Simulation summary

According to LAK on r²SCAN geometries, an O atom (bonded to 1 In and 2 Ga; 2.61 Å from the defect) at an O vacancy holding one H (charge -1; as H on metal; the missing O was bonded to 1 In and 2 Ga; nearest metals In at 1.8 Å, Ga at 1.8 Å, Ga at 2.4 Å, Ga at 3.2 Å and Ga at 3.3 Å) in amorphous InGaZnO_x (In/Ga/Zn molar ratio 1/4/1) (remark: such values missed their lab check; a learned potential made the glass; metals trap two of the electrons, and in HSE06 such forms are almost never as stable as charge +1) has a quadrupole coupling C_Q of ¹⁷O of 4.64 MHz.
At the r²SCAN level, silver at the coincidence-lattice interface of ruthenium (0001) with the titanium-terminated (111) face of TiN (one solute atom per 1.01 nm², with TiN strained 0.3% and 0.3% to fit a 16:13 surface-cell match at 13.9° rotation) (remark: not checked against measurements; an idealized interface, with no sites tried inside the TiN; the conductor would break within itself first) shows a free-surface segregation energy from a substitutional site in bulk Ru (negative if bound) (solute on the TiN fracture surface) of -2.18 eV.